Calculated properties

## wurtzite GaN with Ca on 4.17% of the cation sites and Zr on 4.17% of the cation sites, stress-free, one quasi-random Ga44Ca2Zr2N48 cell
r2SCAN+rVV10 results
remark: this method missed its lab check
high-frequency relative permittivity ε∞ perpendicular to c: 5.55
high-frequency dielectric constant parallel to the c axis: 5.72

## GaN (wurtzite), Mg content 8.33% and Sn content 8.33% of cation sites, unstressed, disorder represented by a single Ga₄₀Mg₄Sn₄N₄₈ quasirandom cell
r2SCAN meta-GGA results
remark: the same calculation in r2SCAN+rVV10 missed its lab check
high-frequency relative permittivity ε∞ perpendicular to c: 5.54
high-frequency dielectric constant parallel to the c axis: 5.74

## wurtzite Al₀.₆₇Sc₀.₃₃N in which Si replaces 8.33% of the cations and C replaces 8.33% of the anions, unstressed, disorder represented by a single Al₂₈Sc₁₆Si₄C₄N₄₄ quasirandom cell
r2SCAN meta-GGA results
remark: the same calculation in r2SCAN+rVV10 missed its lab check
high-frequency relative permittivity ε∞ perpendicular to c: 5.22
high-frequency dielectric constant parallel to the c axis: 5.53

## wz-GaN with a cation-site Er concentration of 33.3%, unstressed, disorder represented by a single Ga₃₂Er₁₆N₄₈ quasirandom cell
HSE06 hybrid DFT results
remark: the same calculation in r2SCAN+rVV10 missed its lab check
high-frequency relative permittivity ε∞ perpendicular to c: 5.54
high-frequency dielectric constant parallel to the c axis: 5.63

## wurtzite AlN with Mg on 8.33% of the cation sites and Ti on 8.33% of the cation sites, (0001) film at -1% biaxial strain, one quasi-random Al40Mg4Ti4N48 cell
r2SCAN+rVV10 results
remark: this method missed its lab check
high-frequency relative permittivity ε∞ perpendicular to c: 4.56
high-frequency dielectric constant parallel to the c axis: 4.89

## GaN (wurtzite), Zn content 16.7% and Si content 16.7% of cation sites, unstressed, disorder represented by a single Ga₃₂Zn₈Si₈N₄₈ quasirandom cell
HSE06 hybrid DFT results
remark: the same calculation in r2SCAN+rVV10 missed its lab check
high-frequency relative permittivity ε∞ perpendicular to c: 4.99
high-frequency dielectric constant parallel to the c axis: 5.14

## indium-doped wurtzite AlN, 16.7% of cation sites, column-ordered along the c direction, relaxed lattice, Al₄₀In₈N₄₈ simulation cell
r2SCAN meta-GGA results
remark: the same calculation in r2SCAN+rVV10 missed its lab check
high-frequency relative permittivity ε∞ perpendicular to c: 4.58
high-frequency dielectric constant parallel to the c axis: 4.77

## wurtzite AlN with Sc on 41.7% of the cation sites, (0001) film at +2% biaxial strain, one quasi-random Al28Sc20N48 cell
DFT-LDA results
remark: the same calculation in r2SCAN+rVV10 missed its lab check
high-frequency relative permittivity ε∞ perpendicular to c: 5.68
high-frequency dielectric constant parallel to the c axis: 6.20